With r²SCAN, we obtain for Zr interstitial migration in w-AlN (path: the lowest for long-range travel within one plane, charge +2) (remark: not checked against measurements) an activation barrier for hopping of 2.10 eV, a migration volume (positive if pressure raises the barrier) of -2.6 Å3, a dE_m/dε for in-plane biaxial strain, (001) plane (ε > 0 in tension) of 43 meV/%, a lowest (signed) strain coefficient of the migration energy among orientations, under uniaxial tension along [100] of -12 meV/% and a (∂E_m/∂ε)_max over orientations, uniaxial stress along [100], tension positive of 50 meV/%.

With RPBE, we obtain for the Ru adatom on Ru/Si-terminated Pnma Ru2Si(010) (bulk-terminated surface) (remark: the same calculation in r2SCAN missed its lab check on pure metals' adatoms; its lowest form is Ru on Si's site plus Si adatom; this ideal face wouldn't be stable in equilibrium) a migration energy along [100] of 0.56 eV, a sum of formation and migration energies for diffusion along [100], stoichiometric composition at 300 °C of 1.78 eV, an E_TS − E(unreconstructed defect) for migration along [100] of 0.49 eV, an E_m⊥, migration barrier perpendicular to the [100] direction of 0.89 eV, a diffusion activation energy Q = E_f + E_m across [100], stoichiometric crystal at 300 °C of 2.11 eV and a saddle-point energy E_sp for jumps transverse to [100], measured from the unreconstructed defect of 0.82 eV.

With HSE, we obtain for Ge migration by the vacancy mechanism in zinc-blende GaAs (F-43m) (path: the lowest for long-range travel, on Ga's site, paired with a vacancy of Ga, charge -2) an activation barrier for hopping of 2.33 eV.

With r²SCAN, we obtain for an adsorbed Al atom on the mixed Al–Sc termination of L1_2-ordered Al3Sc(100) (lowest-energy termination, no surface reconstruction) (remark: this method missed its lab check on pure metals' adatoms) a saddle-point energy for migration relative to the initial site of 0.16 eV and an effective diffusion barrier, formation energy plus migration barrier, stoichiometric crystal at 300 °C of 1.48 eV.

With PBEsol on r2SCAN geometries, we obtain for vacancy-assisted Pt migration in TiAlN2 (I41/amd) (atomically ordered alloy, impurity substituting for nitrogen and paired with a vacant nitrogen site) (remark: not checked against measurements; activation energies built on it missed their lab check) a migration energy in the (001) plane of 3.64 eV, an E_m (3D), upper bound of 3.78 eV and a maximum saddle-point energy of the dopant-moving jumps, with the lowest dopant–vacancy pair as zero of 1.52 eV.

With GGA-PBEsol, we obtain for Mo migration by the vacancy mechanism in Mo (Im-3m) (path: a nearest-neighbour hop) an activation barrier for hopping of 1.29 eV.

Calculations on vacancy-assisted Ni migration in MoSi2 (I4/mmm) (Si-site substitutional–vacancy pair, vacancy also on the Si site) with optB86b-vdW on r2SCAN geometries (remark: not checked against measurements; activation energies built on it missed their lab check) yield a migration energy in the (001) plane of 0.24 eV, an E_m (3D), upper bound of 1.97 eV and a maximum saddle-point energy of the dopant-moving jumps, with the lowest dopant–vacancy pair as zero of 0.16 eV.

Calculations on Ga migration by the interstitial mechanism in diamond cubic Si (Fd-3m) (path: the lowest for long-range travel, charge +1) with r²SCAN yield an activation barrier for hopping of 1.32 eV.

Calculations on diffusion of the Ca(Zn)-V(Zn) complex in wurtzite ZnO (path: the lowest for long-range travel within one plane, charge -2) with r²SCAN (remark: not checked against measurements) yield an activation barrier for hopping of 1.20 eV.

Calculations on Au interstitial migration in 4H-SiC (path: the lowest for long-range travel within one plane, charge -1) with HSE (remark: not checked against measurements) yield an activation barrier for hopping of 1.73 eV.

Calculations on Ni interstitial migration in Ta2C (P-3m1) with r²SCAN (remark: not checked against measurements) yield a migration energy in the (001) plane of 2.67 eV, an E_m (3D), upper bound of 4.03 eV and a solution energy at the highest saddle point, relative to bulk Ni of 6.32 eV.

Calculations on the yttrium adatom on a (010)-oriented, Y-terminated surface of CrB-structure YSi (lowest-energy termination, no surface reconstruction) with GGA-PBEsol (remark: the same calculation in r2SCAN missed its lab check on pure metals' adatoms; this ideal face wouldn't be stable in equilibrium) yield a migration energy along [001] of 0.55 eV, a sum of formation and migration energies for diffusion along [001], stoichiometric composition at 300 °C of 3.18 eV, an E_m⊥, migration barrier perpendicular to the [001] direction of 1.15 eV and a diffusion activation energy Q = E_f + E_m across [001], stoichiometric crystal at 300 °C of 3.78 eV.

With RPBE on r2SCAN geometries, we obtain for vacancy-assisted Na migration in NiSi (Pnma) (replacing silicon, paired with a silicon vacancy, b the shortest and c the longest axis) (remark: not checked against measurements; activation energies built on it missed their lab check) a migration energy along [010] of 1.34 eV, an E_m (3D), upper bound of 1.59 eV and a maximum saddle-point energy of the dopant-moving jumps, with the lowest dopant–vacancy pair as zero of 0.13 eV.

With r²SCAN, we obtain for vacancy-assisted W migration in VN (P-6m2) (V-site substitutional–vacancy pair, vacancy also on the V site) (remark: not checked against measurements; activation energies built on it missed their lab check) a migration energy along [001] of 3.82 eV, an E_m (3D), upper bound of 4.06 eV and a maximum saddle-point energy of the dopant-moving jumps, with the lowest dopant–vacancy pair as zero of 3.82 eV.

With GGA-PBEsol, we obtain for the Ti vacancy on the Si-terminated (111) surface of C54 TiSi2 (ideal cut, with a the shortest axis and c the longest) (remark: the same calculation in r2SCAN missed its lab check on pure metals' adatoms; a lower path may exist; another, rearranged cut of this plane is lower) a migration energy along [-110] of 2.84 eV, a sum of formation and migration energies for diffusion along [-110], stoichiometric composition at 300 °C of 3.91 eV, an E_m⊥, migration barrier perpendicular to the [-110] direction of 2.99 eV and a diffusion activation energy Q = E_f + E_m across [-110], stoichiometric crystal at 300 °C of 4.06 eV.

Calculations on In interstitial migration in baddeleyite-type HfO2 (path: the lowest for long-range travel within one plane, charge +1) with r²SCAN (remark: not checked against measurements) yield an activation barrier for hopping of 2.17 eV.